Si: silicon with 3 C, 1 O and 1 H added, in charge state −1, structure 7e0282 by DFT-r2SCAN => energy referenced to the starting point -3.33 eV